When MoReTe₄ [No. 187] (at 0.5 GPa) is calculated with rVV10, the volume is 26.5 Å³ per atom.

We ran MACE-MPA-0 (machine-learned potential) on YSc₂In₃N₆ [No. 8] (-2.4% biaxial strain in the (001) plane) and found that its energy relative to the unstrained cell is 13.10 meV/atom and its mean in-plane stress, positive in tension is -7.094 GPa.

When Zr₃Al₃C₅ [No. 194] (at 3 GPa) is calculated with PBEsol, the density of states within about 0.4 eV of the Fermi level is 0.094 states/eV per atom.

We ran PBE on SnGeO₂Te₂ [No. 65] and found that its density of states within about 0.2 eV of the Fermi level is 0.298 states/eV per atom.

When Hf₄Co₇Ge₆ [No. 229] (+1.5% biaxial strain in the (110) plane) is calculated with PBE, the volume is 14.5 Å³ per atom.

When a nanosheet of Ti₃SnSe₈ (+2% biaxial strain in its plane) is calculated with GFN1-xTB (tight binding), the energy relative to the unstrained cell is 4.073 meV/atom and the mean in-plane stress, positive in tension is 0.904 N/m.

We ran PBEsol on Y₂ScAlO₆ [No. 187] and found that its theoretical band gap is 3.13 eV.

When zincite (ZnO) (+1% uniaxial strain along [0001]) is calculated with PBE, the mean transverse strain is -0.313 %.

When Co₃ZnSi₅ [No. 156] (+1.2% biaxial strain in the (0001) plane) is calculated with PBE, the strain normal to the (0001) plane is -1.309 %.

When SnPbGe2 [P-4m2] is calculated with PBE+D3(BJ) (remark: doubtful), the density of states within about 0.2 eV of the Fermi level is 0.132 states/eV per atom.

We ran PBE on ordered In₀.₂₅Ga₀.₇₅Sb [No. 25] and found that its longest distance from Ga to its first shell of neighbours is 2.710 Å.

When rock-salt InN [Fm-3m] is calculated with revPBE, the shear modulus (Hill average) is 90.56 GPa, the Young's modulus (Hill average) is 226.1 GPa, the elastic constant C11 is 234.1 GPa, the elastic constant C12 is 107.6 GPa, the elastic constant C44 is 115.2 GPa and the Poisson's ratio (Hill average) is 0.248.

When CoNiGeSi [No. 31] (-1.5% uniaxial strain along [100]) is calculated with CHGNet 0.3.0 (machine-learned potential), the volume is 12.7 Å³ per atom.

When Li₂HfWO₆ [No. 83] is calculated with PBEsol, the lowest optical phonon at the zone centre (negative if imaginary) is -238.1 cm⁻¹.

We ran vdW-DF-cx on Tl₂Pb₂FeO₆ [No. 139] and found that its density of states within about 0.4 eV of the Fermi level is 0.398 states/eV per atom, its spin polarisation near the Fermi level is -16.68 % and its largest spin moment on one atom is 2.713 μB.

When zinc-blende GaBi [F-43m] (+1.6% uniaxial strain along [001]) is calculated with r²SCAN, the density is 7.178 g/cm³, the mean distance to the nearest neighbour is 2.757 Å, the shortest distance from Bi to its first shell of neighbours is 2.757 Å, the longest distance from Bi to its first shell of neighbours is 2.757 Å and the mean transverse strain is -0.523 %.